Relaxed structures from a DFT study of Mo on Ge's site in Ge4SeS3 (P-1)

They can include metastable forms and reference structures, such as a clean host or a free molecule. Learned potentials proposed many of the starting structures, and made any amorphous part.

A periodic cell (Ge71MoS54Se18, charge -2), relaxed in r2SCAN+rVV10:
144
Lattice="6.8548 8.5378 -10.6638 6.9353 8.5062 10.6651 10.3842 -8.4173 -10.6642" pbc="T T T"
Se 17.799 0.826 -17.537
Ge 14.552 1.179 -17.348
Ge 13.029 4.792 -14.65
Ge 18.802 4.748 -14.598
Ge 14.45 -0.854 -14.41
Ge 16.483 1.653 -14.398
Se 13.165 2.268 -14.424
S 15.397 5.171 -14.351
Se 14.412 -3.396 -14.268
Se 18.967 2.229 -14.259
S 21.183 5.165 -14.337
S 16.665 -0.578 -13.514
S 10.261 2.273 -12.27
S 12.549 5.099 -12.28
S 18.305 5.137 -12.253
S 11.426 -3.368 -12.245
S 13.576 -0.481 -12.214
S 15.939 2.426 -12.202
Ge 11.241 -0.927 -11.973
Ge 10.164 4.694 -11.99
Ge 15.883 4.808 -11.978
Ge 13.564 1.945 -11.924
Ge 12.485 7.519 -11.933
Ge 18.258 7.543 -11.919
Ge 15.371 -1.338 -9.727
Ge 17.174 0.83 -9.687
Ge 10.473 -7.313 -9.373
Ge 12.798 -4.433 -9.39
Ge 9.345 -1.685 -9.394
Ge 8.121 3.991 -9.395
Ge 13.896 4.02 -9.395
Ge 19.605 4.026 -9.439
Ge 11.623 1.147 -9.346
Ge 10.434 6.808 -9.342
Ge 16.25 6.786 -9.33
Ge 21.988 6.859 -9.33
S 12.727 -2.065 -9.164
S 17.286 3.57 -9.165
S 10.396 -4.904 -9.052
S 9.237 0.739 -9.058
S 14.859 0.907 -9.068
S 11.515 3.577 -9.073
S 19.606 6.471 -9.063
S 10.32 9.218 -9.054
S 16.129 9.209 -9.052
S 21.885 9.285 -9.062
S 8.049 6.406 -9.045
S 13.842 6.437 -9.048
S 7.546 -4.944 -6.985
S 6.372 0.704 -6.999
S 12.126 0.722 -6.995
S 5.197 6.356 -6.966
S 10.964 6.389 -6.992
S 16.769 6.362 -6.985
Se 9.82 -2.066 -6.915
Se 8.6 3.603 -6.91
Se 14.384 3.64 -6.917
Se 20.129 3.624 -6.943
Se 13.188 9.279 -6.926
Se 18.969 9.29 -6.91
Ge 12.363 -1.706 -6.829
Ge 16.936 3.927 -6.826
Ge 9.928 -4.593 -6.685
Ge 6.524 -1.704 -6.709
Ge 8.743 1.068 -6.696
Ge 14.489 1.11 -6.685
Ge 5.32 3.943 -6.686
Ge 11.113 3.985 -6.713
Ge 7.575 6.705 -6.673
Ge 13.338 6.75 -6.686
Ge 19.133 6.751 -6.694
Ge 9.934 9.659 -6.687
Ge 15.706 9.655 -6.702
Ge 8.406 -0.968 -3.961
Ge 14.172 -0.969 -3.962
Ge 10.767 1.921 -3.95
Ge 16.551 1.968 -3.961
Ge 15.355 7.603 -3.967
Ge 17.594 10.378 -3.973
Ge 14.205 13.261 -3.986
Ge 4.98 1.913 -3.925
Ge 13.01 4.696 -3.943
Ge 18.842 4.734 -3.925
Ge 11.81 10.359 -3.915
Se 5.151 -0.635 -3.756
Se 16.692 -0.573 -3.773
Ge 7.182 4.741 -3.777
Ge 9.507 7.612 -3.777
Se 14.346 10.73 -3.755
Se 10.928 -0.605 -3.738
S 13.141 2.289 -3.65
S 18.924 2.315 -3.66
Se 9.713 5.071 -3.699
Se 15.522 5.071 -3.731
S 17.717 7.972 -3.683
S 16.582 13.611 -3.685
S 7.337 2.308 -3.629
S 11.909 7.964 -3.628
S 2.226 -0.633 -1.6
S 7.999 -0.579 -1.6
S 13.785 -0.557 -1.59
S 4.497 2.143 -1.561
S 10.278 2.236 -1.587
S 16.061 2.261 -1.589
S 12.605 5.105 -1.583
S 14.875 7.927 -1.602
S 11.492 10.777 -1.553
S 13.727 13.582 -1.61
S 6.908 4.923 -1.371
S 9.262 7.843 -1.365
Ge 2.125 1.789 -1.299
Ge 7.885 1.854 -1.277
Ge 13.679 1.858 -1.296
Ge 10.228 4.658 -1.251
Ge 12.478 7.529 -1.277
Ge 14.815 10.338 -1.27
Ge 11.339 13.174 -1.309
Ge 13.646 15.992 -1.284
Ge 16 4.685 -1.249
Ge 4.556 4.592 -1.099
Ge 9.11 10.215 -1.09
Mo 7.029 7.232 -0.507
Ge 8.236 3.81 1.232
Ge 10.612 6.778 1.176
Ge 5.852 1.092 1.253
Ge 11.643 1.126 1.27
Ge 13.989 3.966 1.325
Ge 12.836 9.638 1.305
S 8.203 6.281 1.38
S 5.826 3.49 1.567
S 11.59 3.554 1.602
S 13.904 6.388 1.607
S 10.473 9.206 1.561
S 12.689 12.065 1.611
Se 5.247 6.415 3.448
S 7.523 9.079 3.358
S 2.953 3.527 3.643
S 8.722 3.519 3.619
Se 10.95 6.405 3.695
Ge 7.7 6.749 3.787
Ge 5.326 3.92 3.901
Ge 9.841 9.501 3.876
Ge 11.089 3.882 3.954
Ge 9.572 7.48 6.689

A periodic cell (Ge71MoS54Se18, charge -1, atomic moments summing to 0.9 μB), relaxed in r2SCAN+rVV10:
144
Lattice="6.8548 8.5378 -10.6638 6.9353 8.5062 10.6651 10.3842 -8.4173 -10.6642" pbc="T T T"
Se 17.807 0.811 -17.561
Ge 14.567 1.161 -17.386
Ge 13.044 4.777 -14.662
Ge 18.819 4.734 -14.616
Ge 14.458 -0.865 -14.414
Ge 16.489 1.656 -14.412
Se 13.181 2.251 -14.431
S 15.415 5.148 -14.37
S 21.201 5.141 -14.35
S 16.678 -0.583 -13.546
S 11.451 -3.383 -12.255
S 10.285 2.26 -12.278
S 12.564 5.081 -12.29
S 18.321 5.116 -12.27
S 13.614 -0.502 -12.201
S 15.962 2.408 -12.203
Ge 11.268 -0.947 -11.979
Ge 10.175 4.684 -12
Ge 15.9 4.796 -11.999
Ge 13.586 1.933 -11.936
Ge 12.499 7.501 -11.95
Ge 18.278 7.521 -11.934
Ge 15.269 -1.357 -9.645
Ge 17.156 0.882 -9.647
Ge 19.639 3.988 -9.464
Ge 10.492 -7.33 -9.398
Ge 12.841 -4.467 -9.409
Ge 9.326 -1.682 -9.436
Ge 11.611 1.155 -9.362
Ge 8.132 3.974 -9.407
Ge 13.884 4.025 -9.418
Ge 10.451 6.798 -9.351
Ge 16.235 6.794 -9.371
Ge 21.999 6.838 -9.365
S 12.803 -2.056 -9.186
S 17.3 3.489 -9.195
S 10.439 -4.91 -9.082
S 9.228 0.737 -9.074
S 14.85 0.901 -9.051
S 11.508 3.582 -9.083
S 8.065 6.392 -9.072
S 13.835 6.439 -9.066
S 19.615 6.434 -9.096
S 10.331 9.214 -9.068
S 16.132 9.213 -9.075
S 21.9 9.266 -9.095
S 7.57 -4.961 -7.017
Se 9.839 -2.082 -6.963
S 6.371 0.694 -7.011
S 12.112 0.722 -7.003
S 5.206 6.341 -6.997
S 16.782 6.335 -7.033
S 10.967 6.382 -6.996
Se 8.604 3.593 -6.919
Se 14.382 3.645 -6.935
Se 13.195 9.278 -6.935
Se 18.981 9.269 -6.938
Ge 12.367 -1.696 -6.82
Ge 16.933 3.907 -6.841
Ge 9.95 -4.612 -6.717
Ge 6.521 -1.713 -6.729
Ge 8.742 1.058 -6.706
Ge 14.464 1.128 -6.654
Ge 5.333 3.933 -6.714
Ge 11.114 3.98 -6.716
Ge 7.581 6.69 -6.705
Ge 19.144 6.73 -6.731
Ge 13.341 6.75 -6.698
Ge 9.94 9.64 -6.699
Ge 15.711 9.651 -6.719
Ge 8.428 -0.991 -3.984
Ge 14.197 -0.993 -3.975
Ge 10.792 1.897 -3.967
Ge 16.575 1.949 -3.974
Ge 13.037 4.673 -3.962
Ge 15.386 7.583 -3.987
Ge 17.612 10.359 -3.982
Ge 14.219 13.241 -3.989
Ge 5.007 1.9 -3.949
Ge 18.848 4.725 -3.94
Ge 11.828 10.331 -3.928
Se 5.173 -0.645 -3.772
Se 10.947 -0.63 -3.757
Se 16.715 -0.593 -3.778
Ge 7.214 4.732 -3.791
Se 15.551 5.053 -3.752
Ge 9.526 7.577 -3.784
Se 14.358 10.708 -3.762
S 13.167 2.266 -3.675
S 18.948 2.304 -3.675
Se 9.742 5.047 -3.701
S 17.749 7.953 -3.689
S 16.597 13.597 -3.695
S 7.364 2.295 -3.647
Se 4.04 5.006 -3.641
S 11.93 7.933 -3.634
Se 8.593 10.632 -3.626
S 2.25 -0.645 -1.608
S 8.016 -0.599 -1.62
S 13.806 -0.584 -1.609
S 4.52 2.136 -1.582
S 10.302 2.209 -1.602
S 16.084 2.239 -1.606
S 12.635 5.072 -1.597
S 14.907 7.904 -1.618
S 11.503 10.752 -1.566
S 13.742 13.559 -1.617
S 6.901 4.948 -1.394
S 9.233 7.844 -1.38
Ge 2.142 1.776 -1.317
Ge 7.906 1.824 -1.309
Ge 13.702 1.832 -1.319
Ge 10.259 4.623 -1.254
Ge 16.022 4.663 -1.269
Ge 12.524 7.498 -1.302
Ge 14.842 10.322 -1.279
Ge 11.354 13.155 -1.322
Ge 13.669 15.97 -1.285
Ge 4.554 4.565 -1.154
Ge 9.13 10.224 -1.131
Mo 7.027 7.244 -0.471
Ge 5.857 1.083 1.241
Ge 11.653 1.117 1.245
Ge 8.225 3.811 1.223
Ge 10.583 6.791 1.156
Ge 13.995 3.949 1.294
Ge 12.838 9.627 1.291
S 8.178 6.275 1.441
S 5.824 3.491 1.564
S 11.602 3.542 1.582
S 13.889 6.377 1.58
S 10.464 9.204 1.557
S 12.693 12.048 1.587
S 7.523 9.088 3.389
Se 5.241 6.412 3.491
S 2.964 3.51 3.631
S 8.73 3.513 3.605
Se 10.953 6.394 3.673
Se 9.753 12.03 3.701
Ge 5.331 3.897 3.906
Ge 11.098 3.871 3.935
Ge 7.689 6.772 3.853
Ge 9.855 9.497 3.884
Ge 9.594 7.467 6.684

A periodic cell (Ge71MoS54Se18, charge +1, atomic moments summing to 2.5 μB), relaxed in r2SCAN+rVV10:
144
Lattice="6.8548 8.5378 -10.6638 6.9353 8.5062 10.6651 10.3842 -8.4173 -10.6642" pbc="T T T"
Se 17.797 0.812 -17.545
Ge 14.553 1.174 -17.364
Ge 13.056 4.761 -14.637
Ge 18.825 4.751 -14.595
Ge 14.408 -0.878 -14.418
Ge 16.491 1.696 -14.412
Se 13.194 2.237 -14.406
S 15.434 5.113 -14.339
S 21.204 5.143 -14.329
S 16.662 -0.576 -13.615
S 10.289 2.243 -12.252
S 12.575 5.069 -12.262
S 11.459 -3.396 -12.232
S 13.639 -0.528 -12.17
S 15.985 2.366 -12.163
S 18.332 5.102 -12.242
Ge 11.273 -0.964 -11.958
Ge 10.183 4.669 -11.974
Ge 15.917 4.776 -11.97
Ge 13.594 1.911 -11.912
Ge 12.513 7.484 -11.918
Ge 18.289 7.514 -11.909
Ge 15.085 -1.487 -9.488
Ge 10.479 -7.338 -9.383
Ge 12.837 -4.544 -9.373
Ge 9.294 -1.66 -9.434
Ge 17.243 1.131 -9.444
Ge 11.588 1.175 -9.361
Ge 8.125 3.989 -9.391
Ge 13.857 4.038 -9.42
Ge 19.711 4.01 -9.43
Ge 16.201 6.825 -9.374
Ge 10.438 6.792 -9.338
Ge 22.005 6.856 -9.342
S 12.797 -2.073 -9.159
S 17.306 3.493 -9.155
S 10.446 -4.911 -9.062
S 9.216 0.756 -9.057
S 11.49 3.591 -9.065
S 8.053 6.401 -9.056
S 13.812 6.444 -9.054
S 19.614 6.426 -9.075
S 10.32 9.211 -9.056
S 16.117 9.237 -9.065
S 21.887 9.279 -9.072
S 14.914 0.848 -9.026
S 7.568 -4.947 -6.996
Se 9.836 -2.077 -6.96
S 6.361 0.713 -6.993
S 12.116 0.73 -6.993
S 16.768 6.341 -7.031
S 5.196 6.358 -6.974
S 10.955 6.389 -6.976
Se 8.591 3.595 -6.9
Se 14.369 3.644 -6.928
Se 20.146 3.629 -6.932
Se 13.183 9.284 -6.918
Se 18.968 9.271 -6.921
Ge 9.948 -4.607 -6.693
Ge 6.502 -1.692 -6.71
Ge 12.335 -1.669 -6.741
Ge 8.732 1.068 -6.68
Ge 16.893 3.943 -6.738
Ge 5.338 3.955 -6.688
Ge 11.096 3.988 -6.69
Ge 7.572 6.7 -6.691
Ge 19.132 6.737 -6.704
Ge 13.325 6.756 -6.679
Ge 9.927 9.618 -6.687
Ge 15.695 9.67 -6.701
Ge 14.456 1.135 -6.616
Ge 8.451 -1.025 -3.97
Ge 10.811 1.884 -3.956
Ge 15.405 7.569 -3.972
Ge 17.625 10.343 -3.957
Ge 14.231 13.228 -3.962
Ge 14.202 -0.989 -3.943
Ge 5.027 1.888 -3.939
Ge 16.577 1.938 -3.95
Ge 13.047 4.66 -3.948
Ge 18.833 4.707 -3.918
Ge 11.834 10.32 -3.923
Se 16.721 -0.6 -3.774
Ge 7.247 4.696 -3.823
Ge 9.558 7.553 -3.825
Se 5.183 -0.648 -3.741
Se 10.963 -0.645 -3.74
S 13.184 2.253 -3.661
S 18.95 2.291 -3.657
Se 9.756 5.033 -3.677
Se 15.559 5.041 -3.738
S 17.77 7.937 -3.665
Se 14.355 10.699 -3.739
S 16.607 13.582 -3.67
S 7.387 2.276 -3.62
Se 4.032 5.001 -3.649
S 11.94 7.92 -3.618
Se 8.597 10.635 -3.64
S 2.261 -0.65 -1.591
S 8.035 -0.621 -1.6
S 13.815 -0.589 -1.583
S 4.525 2.149 -1.565
S 10.33 2.193 -1.582
S 16.095 2.236 -1.586
S 12.65 5.061 -1.576
S 14.912 7.897 -1.603
S 11.48 10.744 -1.552
S 13.743 13.551 -1.598
S 6.876 4.963 -1.403
S 9.206 7.856 -1.399
Ge 2.132 1.764 -1.301
Ge 7.943 1.787 -1.282
Ge 13.711 1.831 -1.299
Ge 12.542 7.484 -1.281
Ge 14.849 10.315 -1.253
Ge 11.357 13.167 -1.307
Ge 13.675 15.966 -1.277
Ge 4.472 4.54 -1.178
Ge 10.289 4.6 -1.216
Ge 16.026 4.655 -1.243
Ge 9.128 10.3 -1.167
Mo 7.004 7.242 -0.592
Ge 8.188 3.829 1.246
Ge 10.57 6.834 1.177
Ge 5.842 1.077 1.253
Ge 11.65 1.127 1.261
Ge 13.989 3.96 1.316
Ge 12.832 9.655 1.308
S 8.13 6.333 1.469
S 5.803 3.501 1.587
S 11.598 3.549 1.596
S 13.868 6.392 1.595
S 10.442 9.23 1.581
S 12.684 12.067 1.609
S 7.531 9.143 3.493
S 8.71 3.536 3.62
Se 5.205 6.39 3.584
S 2.961 3.492 3.66
Se 10.931 6.407 3.688
Ge 5.33 3.846 3.942
Ge 11.085 3.883 3.947
Ge 7.67 6.786 3.876
Ge 9.91 9.523 3.925
Ge 9.612 7.45 6.713

A periodic cell (Ge31MoS24Se8, charge +1, net moment 3 μB), relaxed in HSE06:
64
Lattice="2.3529 -11.3034 -0.0003 -11.5463 -0.0593 -0.0006 -3.515 2.8268 -10.6645" pbc="T T T"
Ge -12.548 -7.428 -9.526
Ge -6.832 -7.251 -9.509
Ge -4.699 -4.649 -9.471
Ge -13.734 -1.871 -9.463
Ge -8.063 -1.775 -9.461
Ge -5.711 0.958 -9.489
Ge -10.294 -4.613 -9.388
Ge -11.391 0.97 -9.423
S -9.103 -7.861 -9.194
S -3.421 -7.858 -9.222
S -4.603 -2.3 -9.192
S -12.667 -5.037 -9.085
S -7.024 -4.921 -9.052
S -10.423 -2.203 -9.089
S -13.791 0.562 -9.15
S -8.094 0.639 -9.117
S -4.027 -5.034 -7.219
Se -6.337 -7.778 -7.111
S -10.919 0.621 -7.059
S -5.12 0.601 -7.144
Se -0.529 -7.822 -7.033
S -9.803 -5.044 -7.033
Se -7.543 -2.107 -6.963
Se -1.765 -2.139 -6.955
Ge -9.574 -7.445 -6.788
Ge -3.863 -7.384 -6.808
Ge -1.657 -4.666 -6.753
Ge -5.014 -1.791 -6.79
Ge -8.55 0.985 -6.766
Ge -2.747 0.956 -6.817
Ge -10.794 -1.781 -6.725
Ge -7.462 -4.621 -6.643
Ge -7.757 -6.741 -3.956
Ge -11.12 -3.91 -3.96
Ge -5.35 -3.815 -3.966
Ge -8.854 -1.087 -3.955
Ge -10.014 -9.538 -3.854
Ge -3.099 -1.032 -3.864
Ge -3.945 -9.481 -3.793
Ge -1.903 -6.935 -3.779
Se -5.232 -6.35 -3.81
Se -10.961 -6.45 -3.699
S -8.743 -3.502 -3.683
S -2.977 -3.45 -3.66
Se -12.127 -0.759 -3.728
Se -6.325 -0.71 -3.701
S -7.638 -9.131 -3.649
S -1.713 -9.189 -2.968
S -4.734 -9.105 -1.572
S -8.088 -6.311 -1.596
S -5.828 -3.521 -1.604
S -0.039 -3.504 -1.61
S -9.253 -0.676 -1.606
S -2.394 -6.238 -1.547
S 1.195 -9.151 -1.441
S -3.45 -0.741 -1.444
Ge -7.079 -9.555 -1.314
Ge -4.781 -6.673 -1.326
Ge -8.217 -3.897 -1.341
Ge -2.453 -3.84 -1.33
Ge -11.602 -1.158 -1.263
Ge -10.438 -6.776 -1.226
Ge -5.845 -1.124 -1.232
Mo -1.002 -9.763 -0.621

A periodic cell (Ge31MoS24Se8, net moment 2 μB), relaxed in HSE06:
64
Lattice="2.3529 -11.3034 -0.0003 -11.5463 -0.0593 -0.0006 -3.515 2.8268 -10.6645" pbc="T T T"
Ge -6.745 -7.209 -9.583
Ge -12.533 -7.454 -9.512
Ge -4.713 -4.738 -9.549
Ge -8.05 -1.79 -9.456
Ge -2.232 -1.806 -9.48
Ge -5.69 0.945 -9.485
Ge -10.279 -4.629 -9.38
Ge -11.41 1.015 -9.442
S -3.402 -7.875 -9.202
S -9.091 -7.846 -9.193
S -4.619 -2.307 -9.207
S -13.81 0.576 -9.152
S -12.654 -5.053 -9.093
S -7.052 -4.899 -9.072
S -10.412 -2.216 -9.096
S -8.081 0.627 -9.129
S -4.034 -5.053 -7.27
Se -6.329 -7.771 -7.158
S -10.919 0.624 -7.078
S -5.123 0.59 -7.138
Se -0.537 -7.824 -7.014
S -9.805 -5.051 -7.026
Se -7.541 -2.108 -6.961
Se -1.772 -2.144 -6.971
Ge -9.565 -7.462 -6.804
Ge -3.862 -7.39 -6.805
Ge -1.676 -4.674 -6.774
Ge -5.001 -1.815 -6.824
Ge -2.749 0.949 -6.815
Ge -8.555 1 -6.788
Ge -7.457 -4.629 -6.669
Ge -10.798 -1.778 -6.742
Ge -5.356 -3.807 -3.962
Ge -7.755 -6.737 -3.949
Ge -11.121 -3.918 -3.944
Ge -8.841 -1.082 -3.938
Ge -10.03 -9.526 -3.828
Ge -3.933 -9.471 -3.776
Ge -1.904 -6.942 -3.762
Se -5.225 -6.349 -3.824
Ge -3.111 -1.005 -3.835
Se -10.958 -6.449 -3.668
S -8.744 -3.499 -3.67
S -2.988 -3.429 -3.658
Se -12.125 -0.755 -3.734
Se -6.318 -0.707 -3.672
S -7.646 -9.127 -3.648
S -1.728 -9.169 -2.917
S -4.749 -9.086 -1.569
S -8.068 -6.317 -1.595
S -5.821 -3.54 -1.606
S -0.055 -3.488 -1.604
S -9.266 -0.666 -1.599
S -2.417 -6.218 -1.545
S 1.185 -9.162 -1.437
S -3.439 -0.716 -1.439
Ge -7.093 -9.541 -1.313
Ge -4.799 -6.655 -1.329
Ge -8.204 -3.911 -1.331
Ge -2.473 -3.821 -1.328
Ge -11.622 -1.138 -1.276
Ge -10.427 -6.852 -1.187
Ge -5.776 -1.123 -1.194
Mo -1.016 -9.742 -0.536

A periodic cell (Ge31MoS24Se8, charge -1, net moment 1 μB), relaxed in HSE06:
64
Lattice="2.3529 -11.3034 -0.0003 -11.5463 -0.0593 -0.0006 -3.515 2.8268 -10.6645" pbc="T T T"
Ge -4.74 -4.905 -9.676
Ge -6.673 -7.142 -9.637
Ge -12.521 -7.479 -9.507
Ge -8.031 -1.789 -9.455
Ge -2.265 -1.812 -9.482
Ge -5.644 0.899 -9.474
Ge -11.423 1.047 -9.456
Ge -10.269 -4.645 -9.372
S -3.376 -7.935 -9.239
S -9.102 -7.841 -9.198
S -4.606 -2.314 -9.225
S -13.818 0.587 -9.156
S -12.639 -5.065 -9.092
S -7.069 -4.88 -9.071
S -10.399 -2.223 -9.105
S -8.058 0.619 -9.136
S -4.024 -5.105 -7.331
Se -6.304 -7.765 -7.197
S -10.913 0.626 -7.098
S -5.106 0.567 -7.127
Se -0.539 -7.827 -7.007
S -9.799 -5.058 -7.018
Se -7.523 -2.115 -6.967
Se -1.771 -2.148 -6.976
Ge -4.965 -1.853 -6.876
Ge -9.559 -7.474 -6.829
Ge -3.826 -7.418 -6.848
Ge -1.703 -4.691 -6.785
Ge -10.794 -1.776 -6.763
Ge -2.74 0.943 -6.817
Ge -8.549 1.02 -6.81
Ge -7.444 -4.637 -6.679
Ge -7.772 -6.718 -3.951
Ge -5.38 -3.801 -3.978
Ge -11.148 -3.907 -3.948
Ge -8.849 -1.069 -3.949
Ge -10.056 -9.499 -3.808
Ge -3.902 -9.456 -3.774
Ge -1.933 -6.937 -3.763
Se -5.245 -6.343 -3.825
Ge -3.155 -0.974 -3.848
S -7.664 -9.109 -3.661
Se -10.983 -6.434 -3.659
S -8.769 -3.485 -3.674
S -3.019 -3.397 -3.684
Se -12.156 -0.728 -3.748
Se -6.326 -0.7 -3.68
S -1.716 -9.155 -2.877
S -4.759 -9.079 -1.585
S -8.081 -6.299 -1.599
S -2.452 -6.172 -1.572
S -5.832 -3.534 -1.62
S -0.086 -3.462 -1.616
S -9.288 -0.648 -1.616
S 1.206 -9.149 -1.414
S -3.427 -0.736 -1.448
Ge -7.1 -9.522 -1.325
Ge -4.813 -6.639 -1.334
Ge -8.212 -3.898 -1.333
Ge -2.514 -3.777 -1.343
Ge -11.651 -1.113 -1.295
Ge -10.449 -6.846 -1.176
Ge -5.762 -1.106 -1.206
Mo -0.983 -9.75 -0.493

A periodic cell (Ge31MoS24Se8, charge -2), relaxed in HSE06 with forces of up to 0.11 eV/Å left:
64
Lattice="2.3529 -11.3034 -0.0003 -11.5463 -0.0593 -0.0006 -3.515 2.8268 -10.6645" pbc="T T T"
Ge -6.521 -7.121 -9.743
Ge -4.724 -4.967 -9.694
Ge -12.47 -7.517 -9.491
Ge -2.284 -1.793 -9.463
Ge -5.617 0.898 -9.455
Ge -10.237 -4.67 -9.362
Ge -7.999 -1.797 -9.44
Ge -11.439 1.075 -9.442
S -3.323 -7.924 -9.317
S -9.123 -7.864 -9.179
S -4.604 -2.25 -9.196
S -12.607 -5.091 -9.096
S -7.053 -4.881 -9.082
S -10.372 -2.24 -9.102
S -13.833 0.593 -9.13
S -8.036 0.608 -9.131
S -4.011 -5.126 -7.356
Se -6.271 -7.768 -7.244
S -10.901 0.617 -7.097
S -5.121 0.598 -7.094
Se -0.536 -7.828 -6.978
S -9.771 -5.079 -7.015
Se -1.751 -2.159 -6.972
Se -7.51 -2.121 -6.953
Ge -3.798 -7.462 -6.929
Ge -4.953 -1.828 -6.869
Ge -9.542 -7.512 -6.846
Ge -1.699 -4.708 -6.806
Ge -10.774 -1.783 -6.77
Ge -2.752 0.949 -6.793
Ge -8.536 1.036 -6.814
Ge -7.407 -4.659 -6.707
Ge -7.792 -6.702 -3.954
Ge -5.399 -3.792 -3.971
Ge -11.156 -3.906 -3.943
Ge -8.86 -1.061 -3.943
Ge -10.1 -9.467 -3.809
Ge -3.915 -9.44 -3.777
Se -5.261 -6.329 -3.832
Ge -3.182 -0.971 -3.835
Se -12.188 -0.708 -3.75
S -7.707 -9.093 -3.678
Ge -1.945 -6.954 -3.746
S -8.781 -3.477 -3.662
S -3.038 -3.389 -3.675
Se -10.996 -6.432 -3.64
Se -6.346 -0.683 -3.649
S -1.733 -9.162 -2.849
S -4.818 -9.053 -1.618
S -8.089 -6.301 -1.595
S -2.473 -6.167 -1.568
S -5.845 -3.533 -1.616
S -0.102 -3.449 -1.618
S -9.318 -0.628 -1.618
S 1.224 -9.17 -1.411
S -3.425 -0.765 -1.429
Ge -7.153 -9.497 -1.33
Ge -4.845 -6.628 -1.342
Ge -8.215 -3.902 -1.317
Ge -2.527 -3.774 -1.326
Ge -11.677 -1.094 -1.301
Ge 1.084 -6.813 -1.154
Ge -5.759 -1.084 -1.165
Mo -1.005 -9.775 -0.526

A periodic cell (Ge31MoS24Se8, charge +4), relaxed in HSE06:
64
Lattice="2.3529 -11.3034 -0.0003 -11.5463 -0.0593 -0.0006 -3.515 2.8268 -10.6645" pbc="T T T"
Ge -1.135 -7.285 -9.446
Ge -8.106 -1.781 -9.39
Ge -2.23 -1.837 -9.38
Ge -5.747 1.046 -9.398
Ge -6.79 -7.406 -9.316
Ge -4.552 -4.667 -9.308
Ge -10.318 -4.567 -9.311
Ge -11.356 1.012 -9.344
S -13.768 0.55 -9.154
S -9.167 -7.855 -9.089
S -3.427 -7.842 -9.132
S -4.629 -2.243 -9.125
S -8.09 0.658 -9.074
S -12.73 -5.007 -8.993
S -6.928 -5 -8.984
S -10.473 -2.17 -9.031
Se -0.536 -7.812 -7.081
S -5.135 0.61 -7.144
S -9.824 -5.003 -7.004
S -4.029 -5.028 -6.98
S -10.919 0.626 -6.972
Se -6.334 -7.798 -6.865
Se -7.571 -2.112 -6.934
Ge -2.764 0.96 -6.853
Se -1.79 -2.12 -6.821
Ge -5.054 -1.779 -6.78
Ge -9.603 -7.399 -6.741
Ge -3.825 -7.428 -6.745
Ge -1.708 -4.643 -6.652
Ge -10.791 -1.774 -6.667
Ge -8.549 0.986 -6.708
Ge -7.461 -4.634 -6.629
Ge -1.831 -6.514 -4.164
S -1.79 -9.088 -4.135
Ge -4.246 -9.605 -3.965
Ge -11.104 -3.763 -3.967
Ge -2.961 -1.238 -4.04
Ge -9.001 -1.093 -3.972
Ge -9.915 -9.559 -3.858
Se -10.925 -6.306 -3.877
Ge -5.238 -3.935 -3.893
Ge -7.656 -6.852 -3.849
Se -6.456 -0.779 -3.84
S -8.754 -3.461 -3.666
Se -5.119 -6.469 -3.579
S -2.858 -3.562 -3.475
Se -12.179 -0.725 -3.438
S -7.622 -9.214 -3.306
Mo -1.684 -9.223 -1.957
S -2.068 -6.687 -1.713
S -3.804 -0.142 -1.732
S -4.038 -9.322 -1.563
S 0.607 -8.896 -1.615
S -8.182 -6.288 -1.56
S -5.842 -3.451 -1.582
S 0.074 -3.568 -1.51
S -9.22 -0.751 -1.505
Ge -6.071 -1.081 -1.361
Ge 0.972 -6.485 -1.347
Ge -8.233 -3.879 -1.303
Ge -4.428 -6.878 -1.161
Ge -2.208 -4.001 -1.086
Ge -7.043 -9.787 -0.916
Ge -11.505 -1.269 -0.888

A periodic cell (Ge31MoS24Se8, charge +3, net moment 1 μB), relaxed in HSE06 with forces of up to 0.12 eV/Å left:
64
Lattice="2.3529 -11.3034 -0.0003 -11.5463 -0.0593 -0.0006 -3.515 2.8268 -10.6645" pbc="T T T"
Ge -1.109 -7.342 -9.465
Ge -6.815 -7.412 -9.361
Ge -8.052 -1.785 -9.408
Ge -2.225 -1.818 -9.436
Ge -11.43 0.975 -9.376
Ge -5.743 1.032 -9.402
Ge -4.591 -4.696 -9.337
Ge -10.291 -4.619 -9.327
S -9.17 -7.887 -9.102
S -3.42 -7.876 -9.071
S -4.593 -2.3 -9.1
S -13.828 0.548 -9.115
S -8.094 0.636 -9.057
S -12.7 -5.033 -9.014
S -6.952 -5.005 -8.971
S -10.399 -2.219 -9.036
S -5.137 0.573 -7.119
Se -0.539 -7.828 -7.045
S -3.999 -5.066 -7.035
S -9.809 -5.042 -7.005
S -10.936 0.59 -7.014
Se -6.332 -7.818 -6.903
Se -1.75 -2.151 -6.925
Se -7.526 -2.141 -6.941
Ge -2.768 0.94 -6.784
Ge -3.828 -7.459 -6.714
Ge -9.601 -7.447 -6.732
Ge -1.667 -4.658 -6.69
Ge -10.792 -1.794 -6.682
Ge -5.014 -1.805 -6.725
Ge -8.577 0.962 -6.699
Ge -7.453 -4.661 -6.618
Ge -4.113 -9.526 -4.066
Ge -1.798 -6.704 -4.145
Ge -11.092 -3.814 -4.01
Ge -8.94 -1.069 -3.981
S -1.705 -9.146 -3.925
Ge -7.66 -6.824 -3.893
Ge -5.304 -3.849 -3.901
Ge -9.955 -9.482 -3.779
Se -10.896 -6.342 -3.821
Ge -3.151 -1.021 -3.802
Se -6.426 -0.721 -3.779
Se -5.145 -6.387 -3.672
S -8.755 -3.45 -3.634
Se -12.228 -0.693 -3.591
S -2.964 -3.413 -3.468
S -7.594 -9.189 -3.391
S -4.208 -9.211 -1.66
S -2.161 -6.586 -1.706
Mo -1.666 -9.149 -1.597
S -8.116 -6.29 -1.572
S -0.007 -3.487 -1.6
S -5.853 -3.439 -1.58
S -9.302 -0.739 -1.567
S 0.814 -8.979 -1.531
S -3.707 -0.289 -1.548
Ge -4.533 -6.833 -1.251
Ge -10.504 -6.653 -1.287
Ge -8.204 -3.893 -1.281
Ge -5.991 -1.017 -1.259
Ge -2.28 -3.973 -1.172
Ge -6.975 -9.737 -1.066
Ge -0.108 -1.103 -1.13
